{"formula": "interstitial Sn in amorphous Zr2Al2O7", "case": "Fermi level at mid-gap", "xc": "r²SCAN+rVV10 on r²SCAN geometries", "remark": "not checked against measurements; a learned potential made the glass", "minimum-energy charge state q [e]": 2}
{"formula": "interstitial Mn in amorphous HfSiO4", "case": "Fermi level at mid-gap", "xc": "r²SCAN", "remark": "not checked against measurements; a learned potential made the glass", "minimum-energy charge state q [e]": 2}
{"formula": "interstitial Li in amorphous TiSi2O6", "case": "Fermi level at mid-gap", "xc": "HSE06 on r²SCAN geometries", "remark": "not checked against measurements; a learned potential made the glass", "minimum-energy charge state q [e]": 1}
{"formula": "an extra Hf atom in amorphous HfO2", "case": "Fermi level at mid-gap", "xc": "DD-PBE0 on r²SCAN geometries", "remark": "not checked against measurements; a learned potential made the glass", "minimum-energy charge state q [e]": 4}
{"formula": "interstitial Ni in a-SiOₓ with stoichiometry parameter x = 1.75", "case": "Fermi level at mid-gap", "xc": "DD-PBE0 on r²SCAN geometries", "remark": "not checked against measurements; the glass is a bond-switching model", "minimum-energy charge state q [e]": 1}
{"formula": "interstitial Ca in amorphous ZrO2", "case": "Fermi level at mid-gap", "xc": "PBEsol on r²SCAN geometries", "remark": "not checked against measurements; a learned potential made the glass", "minimum-energy charge state q [e]": 2}
{"formula": "Si", "sg": "Fd-3m", "case": "interstitial Ti at the perfect screw dislocation, Burgers vector 1/2⟨110⟩, line along ⟨110⟩, core structure: glide set, reconstructed with a double period, one defect per 15.4 Å of line", "xc": "HSE06 on r²SCAN geometries", "remark": "not checked against measurements", "thermodynamically stable defect charge state at the core, midgap Fermi level [e]": 1, "equilibrium charge state q in the bulk for EF = E_VBM + Eg/2 [e]": 1, "charge transition level ε(+1/0) at the dislocation core, relative to the bulk VBM [eV]": 0.60, "charge transition level ε(+2/+1) in the bulk, relative to the VBM [eV]": 0.14, "charge transition level ε(+1/0) in the bulk, relative to the VBM [eV]": 1.07}
{"formula": "interstitial Rh in a-SiOₓ with stoichiometry parameter x = 1.75", "case": "Fermi level at mid-gap", "xc": "r²SCAN+rVV10 on r²SCAN geometries", "remark": "not checked against measurements; the glass is a bond-switching model", "minimum-energy charge state q [e]": 0.00}
{"formula": "interstitial Rh in amorphous TeO2", "case": "Fermi level at mid-gap", "xc": "r²SCAN", "remark": "not checked against measurements; a learned potential made the glass; no lower charge was tried", "minimum-energy charge state q [e]": 1}
{"formula": "interstitial Ni in amorphous SiBCN containing 8% H", "case": "Fermi level at mid-gap", "xc": "r²SCAN", "remark": "not checked against measurements; the glass is a bond-switching model; the guest binds to a flaw of the glass in some cells", "minimum-energy charge state q [e]": 0.00}
{"formula": "BAs", "sg": "F-43m, No. 216", "case": "germanium on the boron sublattice at the B-core 30° Shockley partial dislocation, Burgers vector 1/6⟨112⟩, line along ⟨110⟩, glide plane (111), core structure: glide set, with its core atoms paired along the line, one defect per 13.5 Å of line", "xc": "HSE06 on r²SCAN geometries", "remark": "not checked against measurements", "thermodynamically stable defect charge state at the core, midgap Fermi level [e]": 1, "equilibrium charge state q in the bulk for EF = E_VBM + Eg/2 [e]": 1}
{"formula": "interstitial Ir in amorphous ZnSnO3", "case": "Fermi level at mid-gap", "xc": "HSE06 on r²SCAN geometries", "remark": "not checked against measurements; a learned potential made the glass", "minimum-energy charge state q [e]": 3}
{"formula": "interstitial Pt in amorphous InGaZnO4", "case": "Fermi level at mid-gap", "xc": "r²SCAN", "remark": "not checked against measurements; a learned potential made the glass", "minimum-energy charge state q [e]": 2}
{"formula": "SiC", "sg": "P6_3mc, No. 186", "case": "fluorine on the carbon sublattice at a threading edge dislocation with b = 1/3⟨11-20⟩, 4H polytype, Burgers vector 1/3⟨11-20⟩, line along [0001], glide plane (1-100), lowest core structure found, one defect per 10.1 Å of line", "xc": "HSE06 on r²SCAN geometries", "remark": "not checked against measurements", "thermodynamically stable defect charge state at the core, midgap Fermi level [e]": 0.00, "equilibrium charge state q in the bulk for EF = E_VBM + Eg/2 [e]": 1, "charge transition level ε(+1/0) at the dislocation core, relative to the bulk VBM [eV]": 1.23, "charge transition level ε(+3/+1) in the bulk, relative to the VBM [eV]": 1.11, "charge transition level ε(+1/0) in the bulk, relative to the VBM [eV]": 2.90, "charge transition level ε(0/-1) in the bulk, relative to the VBM [eV]": 2.96}
{"formula": "an extra Mg atom in borophosphosilicate glass with three B and two P to 14 Si", "case": "Fermi level at mid-gap", "xc": "DD-PBE0 on r²SCAN geometries", "remark": "not checked against measurements; the glass is a bond-switching model; no lower charge was tried", "minimum-energy charge state q [e]": 2}
{"formula": "interstitial La in amorphous CaMgSi2O6", "case": "Fermi level at mid-gap", "xc": "DD-PBE0 on r²SCAN geometries", "remark": "not checked against measurements; a learned potential made the glass", "minimum-energy charge state q [e]": 3}
{"formula": "an extra In atom in amorphous CaMgSi2O6", "case": "Fermi level at mid-gap", "xc": "r²SCAN", "remark": "not checked against measurements; a learned potential made the glass", "minimum-energy charge state q [e]": 1}
{"formula": "an extra Ru atom in amorphous La2Hf2O7", "case": "Fermi level at mid-gap", "xc": "r²SCAN+rVV10 on r²SCAN geometries", "remark": "not checked against measurements; a learned potential made the glass", "minimum-energy charge state q [e]": 1}
{"formula": "interstitial Sn in amorphous LaAlO3", "case": "Fermi level at mid-gap", "xc": "DD-PBE0 on r²SCAN geometries", "remark": "not checked against measurements; a learned potential made the glass", "minimum-energy charge state q [e]": 2}
{"formula": "interstitial La in amorphous Zr2Al2O7", "case": "Fermi level at mid-gap", "xc": "r²SCAN", "remark": "not checked against measurements; a learned potential made the glass", "minimum-energy charge state q [e]": 3}
{"formula": "interstitial Rh in amorphous Ge2As3Se5", "case": "Fermi level at mid-gap", "xc": "HSE06 on r²SCAN geometries", "remark": "not checked against measurements; a learned potential made the glass; no lower charge was tried; the guest binds to a flaw of the glass in some cells", "minimum-energy charge state q [e]": 1}
{"formula": "interstitial Co in amorphous Al3O3N", "case": "Fermi level at mid-gap", "xc": "r²SCAN", "remark": "not checked against measurements; a learned potential made the glass", "minimum-energy charge state q [e]": 1}
{"formula": "one excess Zr atom in hydrogenated a-SiN at 20 at.% H", "case": "Fermi level at mid-gap", "xc": "r²SCAN", "remark": "not checked against measurements; the glass is a bond-switching model; no lower charge was tried; the guest binds to a flaw of the glass in some cells", "minimum-energy charge state q [e]": 0.00}
{"formula": "interstitial Au in amorphous Al2O3", "case": "Fermi level at mid-gap", "xc": "r²SCAN", "remark": "not checked against measurements; a learned potential made the glass", "minimum-energy charge state q [e]": 1}
{"formula": "a-C:H (36% H) containing one added Ge atom", "case": "Fermi level at mid-gap", "xc": "r²SCAN", "remark": "not checked against measurements; the glass is a bond-switching model; no lower charge was tried", "minimum-energy charge state q [e]": 0.00}
{"formula": "one Sc atom incorporated in the a-SiC:H network with 42% H", "case": "Fermi level at mid-gap", "xc": "r²SCAN", "remark": "not checked against measurements; the glass is a bond-switching model; no lower charge was tried; charge or spin leaves the guest in some cells", "minimum-energy charge state q [e]": 0.00}
{"formula": "amorphous silicon oxycarbide with 9% C and without H, containing one interstitial Ag atom", "case": "Fermi level at mid-gap", "xc": "r²SCAN", "remark": "not checked against measurements; the glass is a bond-switching model", "minimum-energy charge state q [e]": 1}
{"formula": "interstitial La in amorphous Ta3N5", "case": "Fermi level at mid-gap", "xc": "r²SCAN", "remark": "not checked against measurements; a learned potential made the glass", "minimum-energy charge state q [e]": 3}
{"formula": "an extra Ti atom in hydrogenated amorphous silicon carbonitride (SiCN:H) with 39% H", "case": "Fermi level at mid-gap", "xc": "HSE06 on r²SCAN geometries", "remark": "not checked against measurements; the glass is a bond-switching model; no lower charge was tried", "minimum-energy charge state q [e]": 1}
{"formula": "an extra Sr atom in amorphous Ta2O5", "case": "Fermi level at mid-gap", "xc": "HSE06 on r²SCAN geometries", "remark": "not checked against measurements; a learned potential made the glass", "minimum-energy charge state q [e]": 2}
{"formula": "an extra Ag atom in amorphous Si2N2O", "case": "Fermi level at mid-gap", "xc": "HSE06 on r²SCAN geometries", "remark": "not checked against measurements; a learned potential made the glass; the guest binds to a flaw of the glass in some cells", "minimum-energy charge state q [e]": 1}
{"formula": "interstitial Li in amorphous TeO2", "case": "Fermi level at mid-gap", "xc": "PBEsol on r²SCAN geometries", "remark": "not checked against measurements; a learned potential made the glass", "minimum-energy charge state q [e]": 1}